Calculated properties

At the an optimally tuned hybrid (PBE-based, with a spin-orbit correction) level, Rb3TeF (Pm-3m, No. 221) shows a calculated excess of the least direct gap over the band gap, by the optimally tuned hybrid of 0.00 eV. At the an optimally tuned hybrid (PBE-based, with a spin-orbit correction) level, zircon-type ScAsO4 (I41/amd) shows a calculated excess of the least direct gap over the band gap, by the optimally tuned hybrid of 0.00 eV. At the an optimally tuned hybrid (PBE-based, with a spin-orbit correction) level, KTlCl2 (Fm-3m, No. 225) shows a calculated excess of the least direct gap over the band gap, by the optimally tuned hybrid of 0.55 eV. According to an optimally tuned hybrid (PBE-based, with a spin-orbit correction), ZnSiP2 (zinc silicon diphosphide) (Pna2_1, No. 33) has a calculated excess of the least direct gap over the band gap, by the optimally tuned hybrid of 0.00 eV. According to an optimally tuned hybrid (PBE-based, with a spin-orbit correction), Bi2NbO4(AsO4) (I-4) has a calculated excess of the least direct gap over the band gap, by the optimally tuned hybrid of 0.14 eV. According to an optimally tuned hybrid (PBE-based, with a spin-orbit correction), CuInSi2As4 (I-4, No. 82) has a calculated excess of the least direct gap over the band gap, by the optimally tuned hybrid of 0.05 eV. According to an optimally tuned hybrid (PBE-based, with a spin-orbit correction), CdIn4I2Br4 (P4/mnc, No. 128) has a calculated excess of the least direct gap over the band gap, by the optimally tuned hybrid of 0.00 eV. At the an optimally tuned hybrid (PBE-based, with a spin-orbit correction) level, VMoO5(OH) (P1, No. 1) shows a calculated excess of the least direct gap over the band gap, by the optimally tuned hybrid of 0.07 eV. At the an optimally tuned hybrid (PBE-based, with a spin-orbit correction) level, RbBiOSe (P4/nmm) shows a calculated excess of the least direct gap over the band gap, by the optimally tuned hybrid of 0.06 eV. According to an optimally tuned hybrid (PBE-based, with a spin-orbit correction), Cs2AgBiBr6 (Fm-3m) has a calculated excess of the least direct gap over the band gap, by the optimally tuned hybrid of 0.60 eV. According to an optimally tuned hybrid (PBE-based), sinoite (disilicon dinitride oxide) has a calculated excess of the least direct gap over the band gap, by the optimally tuned hybrid of 0.00 eV, a tuned share of exact exchange at short range of 31.9 % and a spread of the Wannier function that it's tuned on of 1.20 Å². According to an optimally tuned hybrid (PBE-based, with a spin-orbit correction), SrZnSnSe4 (Ama2) has a calculated excess of the least direct gap over the band gap, by the optimally tuned hybrid of 0.25 eV.